Calculated properties

- orthorhombic LaScO3 (Pnma): r²SCAN formation energy -3.83 eV atom⁻¹
- AuTlS2 (C2/c, monoclinic): r²SCAN mass density 6.81 g cm⁻³, energy relative to competing phases 64 meV/atom, cohesive energy (E_coh) 3.05 eV atom⁻¹